Simulation summary

[DFT-r2SCAN] lutetium gallium oxide (Lu3GaO6) (space group R3, #146), in the unit cell of In3GaO6 (remark: doubtful): hole effective mass (harmonic mean over directions) = 2.463 m₀
[optB86b-vdW] Pb2BiNbO6 (space group Amm2): hole effective mass (harmonic mean over directions) = 0.676 m₀
[PBE+D3(BJ)] magnesium zinc oxide (Mg2Zn3O5) (space group Imm2, #44), -1% [100] uniaxial strain (remark: doubtful): hole effective mass (harmonic mean over directions) = 1.188 m₀
[DFT-PBE] InHF2 (space group P4/mmm, #123): hole effective mass (harmonic mean over directions) = 0.599 m₀
[DFT-r2SCAN] barium strontium zirconium oxide (Ba3SrZr2O8) (space group Amm2, #38), -1.5% [001] uniaxial strain (remark: doubtful): hole effective mass (harmonic mean over directions) = 2.090 m₀
[SCAN] Zn3N2O8 (space group P21/c): hole effective mass (harmonic mean over directions) = 1.764 m₀
[mBJ] Li6AsPO8 (space group P23): hole effective mass (harmonic mean over directions) = 2.323 m₀
[PBE+D3] barium calcium magnesium phosphide (BaCaMg4P4) (space group P2/m, #10), (100) plane strained biaxially by +3%, remaining dimensions unchanged: hole effective mass (harmonic mean over directions) = 0.296 m₀
[revPBE] Zr3TiO8 (space group Pmm2): hole effective mass (harmonic mean over directions) = 1.615 m₀
[DFT-PBEsol] TiO2 (space group Fd-3m), -1.2% biaxial strain in the (001) plane (remark: doubtful): hole effective mass (harmonic mean over directions) = 1.270 m₀; vs observed: unstrained TiO2 (anatase, I41/amd): hole mass = 0.8 m_e
[DFT-PBE] strontium zirconium tin oxide (Sr3ZrSn2O9) (space group Cmmm, #65) (remark: doubtful): hole effective mass (harmonic mean over directions) = 1.173 m₀
[DFT-r2SCAN] copper aluminum gallium oxide (Cu2AlGaO4) (space group Imm2, #44), -1% (001) biaxial strain (remark: doubtful): hole effective mass (harmonic mean over directions) = 2.176 m₀
[DFT-PBE] half-Heusler BiCoZr, +4.5% (110) biaxial strain: hole effective mass (harmonic mean over directions) = 0.341 m₀, strain energy = 47.00 meV per atom, average in-plane stress (tensile positive) = 7.765 GPa
[PBE+D3] BaMgC2O6 (space group R-3m), +1.5% biaxial strain in the (10-10) plane (remark: doubtful): hole effective mass (harmonic mean over directions) = 1.933 m₀
[DFT (LDA)] Ga2PAs (space group Cm, #8): hole effective mass (harmonic mean over directions) = 0.157 m₀
[DFT-PBEsol] NaSbTe2 (space group R-3m, #166), +1.2% [0001] uniaxial strain (remark: doubtful): hole effective mass (harmonic mean over directions) = 0.468 m₀
[DFT-PBEsol] ScSbSeTe2 (space group P21/m, #11), -1.5% (001) biaxial strain: hole effective mass (harmonic mean over directions) = 0.542 m₀
[DFT-PBEsol] tungsten(VI) oxide (space group Cmcm, #63), -2% [100] uniaxial strain (remark: doubtful): hole effective mass (harmonic mean over directions) = 1.626 m₀
[DFT-r2SCAN] ScInN2 (space group Cm): hole effective mass (harmonic mean over directions) = 0.733 m₀
[DFT-PBE] NaGeNO (space group Pca21, #29), +4.5% shear, axes [001] and [010] (remark: doubtful): hole effective mass (harmonic mean over directions) = 2.946 m₀
[DFT (LDA)] beryllium magnesium oxide (Be3MgO4) (space group Pm, #6) (remark: doubtful): hole effective mass (harmonic mean over directions) = 2.286 m₀
[DFT-PBE] 4H-silicon carbide (space group P63mc, #186), -1.6% (11-20) biaxial strain: hole effective mass (harmonic mean over directions) = 0.599 m₀; vs observed: unstrained SiC (4H, P63mc): hole mass = 1 m_e (300 K)
[DFT-r2SCAN] rubidium silver iodide (Rb2AgI3) (space group P-3m1, #164), in the unit cell of K2AgI3 (remark: doubtful): hole effective mass (harmonic mean over directions) = 1.885 m₀
[DFT-PBE] Pb2TiSnO6 (space group P4/mmm) (remark: doubtful): hole effective mass (harmonic mean over directions) = 1.557 m₀